According to r2SCAN meta-GGA, Zr2ZnSi (space group P21/m) has an Im ε_inter at ħω = 3 eV of 13 and an Im ε_inter at ħω = 5 eV of 8.4. At the r2SCAN meta-GGA level, FeZr2S4 (space group #8) shows a me* at 10° from the ab-plane normal of 1.3 m₀, a me*[010] of 1.4 m₀ and an electron effective mass at 10° from the a axis of 1.9 m₀.